DFT results

cubic Li$_2$TaNbO$_6$ (lithium tantalum niobium oxide) [Fm$\bar{3}$m] was studied in GW (G₀W₀@PBE), where its computed E$_g$ equals 2.90 eV.

trigonal MgCdZnO$_3$ (magnesium cadmium zinc oxide) [P$\bar{3}$m1] (-1% (11$\bar{2}$0) biaxial strain) was studied in PBE, where its computed E$_g$ equals 1.09 eV.